Computed values

r²SCAN with HSE06 band edges gives oxygen-site carbon in rhombohedral C3S [#160] (site 9b at 0.12 0.88 0.46) (remark: The perfect crystal gains by a distortion that a defect or a carrier set off in another calculation, so it is probably unstable at 0 K, and these numbers are for the undistorted form) an unpaired electron count at charge +3 of 1, an unpaired electron count at charge +2 of 0.00, an unpaired electron count at charge +1 of 1, an unpaired electron count at charge 0 of 0.00, an unpaired electron count at charge -1 of 1 and an unpaired electron count at charge -2 of 0.00. r²SCAN with HSE06 band edges gives oxygen-site nitrogen in barite (barium sulphate) (site 4c at 0.41 0.25 0.89) an unpaired electron count at charge +3 of 0.00, an unpaired electron count at charge +2 of 1, an unpaired electron count at charge +1 of 0.00, an unpaired electron count at charge 0 of 1 and an unpaired electron count at charge -1 of 0.00. r²SCAN+rVV10 with HSE06 band edges gives F on O's site in C20H14N2O2 [P-1] (site 2i at 0.41 0.47 0.73) (remark: further charges may be stable) an unpaired electron count at charge +1 of 0.00 and an unpaired electron count at charge 0 of 1. r²SCAN+rVV10 with HSE06 band edges gives interstitial H in K8At5Br3 [R-3m] an unpaired electron count at charge +1 of 0.00, an unpaired electron count at charge 0 of 1 and an unpaired electron count at charge -1 of 0.00.